Calculated properties

formula; space group; system; method; remark; result
monoclinic HfO2; -; Si_i diffusion, net charge +4; RPA+ on r2SCAN's orbitals; this method missed its lab check; ΔEm for migration in the (1 0 0) plane 2.56 eV
AlAs; -; S migration by the interstitial mechanism, zinc-blende, charge 0; RPA+ on HSE06's orbitals; -; E_mig for diffusion in three dimensions 0.89 eV
BaSnSi3O9; P-6c2; Ba migration by the vacancy mechanism, charge: 2, path: the easiest; HSE06 on a learned potential's paths; -; migration energy ΔEm 1.62 eV
zinc-blende BN; -; Pt_i diffusion, net charge 0; CCSD(T) embedded in RPA+; "HSE06's own value at that k-point differs by 0.35 eV from that with the cell's usual sampling, so the defect's levels disperse or its state differs; It changes RPA+ by unusually much, and no larger region or basis confirmed that; this method missed its lab check"; E_mig for diffusion in three dimensions 3.83 eV
ordered zinc-blende SiGe; -; O_i diffusion, net charge 0; DFT (r2SCAN); The final single points moved r2SCAN's barrier by -0.16 eV, so it depends on the k-points, or on which electronic state a run finds; E_mig for diffusion in three dimensions 2.07 eV
rutile TiO2; -; F_i diffusion, singly negative; DFT (r2SCAN); "In r2SCAN a form with the displaced host atom further from the guest, or the host further rearranged, lies up to 0.2 eV below the lowest compact form; this method missed its lab check"; activation energy for migration along [0 0 1] 0.26 eV
tetragonal TiSrO3; -; Ga_i diffusion, triply positive; DFT (r2SCAN); this method missed its lab check; E_mig for diffusion in three dimensions 0.33 eV
4H-SiC; -; Fe_i diffusion, doubly positive; RPA+ on HSE06's orbitals; "At the highest saddle the closed shell isn't the lowest electronic state; If the spin changes on the way, to 4 unpaired electrons, the barrier in r2SCAN could be as low as 2.48 eV; If the spin changes on the way, to 4 unpaired electrons, the barrier in HSE06 could be as low as 2.27 eV; If the spin changes on the way, to 2 unpaired electrons, the barrier in r2SCAN in the smaller cell could be as low as 2.63 eV; this method missed its lab check"; ΔEm for migration in the (0 0 1) plane 3.31 eV
zinc-blende GaP; -; Hf_i diffusion, net charge 0, unpaired electrons: 2; DFT (r2SCAN); -; E_mig for diffusion in three dimensions 1.22 eV
fergusonite NbLuO4; No. 15; migration of the oxygen vacancy, ion charge: -2, path: the easiest; r2SCAN on a learned potential's paths; -; migration energy ΔEm 0.55 eV
diamond-cubic Ge; -; Ca_i diffusion, doubly positive; hybrid DFT (HSE06); -; barrier to long-range migration in three dimensions 1.45 eV
β-Ga2O3; -; interstitial vanadium diffusion, triply positive, unpaired electrons: 2; DFT (r2SCAN); "In r2SCAN a form with the displaced host atom further from the guest, or the host further rearranged, lies up to 0.2 eV below the lowest compact form; this method missed its lab check"; activation energy for migration along [0 0 1] 0.72 eV
fluorite-type CaF2; -; As_i diffusion, singly negative; DFT (r2SCAN); -; "ΔEm for migration in the (1 1 1) plane 0.17 eV; upper bound for the barrier height of long-range 3-D migration 0.40 eV"
YF3; -; O migration by the interstitial mechanism, orthorhombic, charge 0; hybrid DFT (HSE06); "In earlier runs, with structures that HSE06 relaxed itself, its barrier was 0.74 eV, so r2SCAN's may not suit this or the later methods; this method missed its lab check"; E_mig for diffusion in three dimensions 0.86 eV
wurtzite AlN; -; vacancy-assisted diffusion of substitutional silicon on aluminum sites, doubly negative; DFT (r2SCAN); this method missed its lab check; ΔEm for migration in the (0 0 1) plane 3.32 eV
GaZn2AgSe4; No. 121; Ag_i diffusion, ion charge: 1, path: the easiest; HSE06 on a learned potential's paths; -; migration energy ΔEm 0.21 eV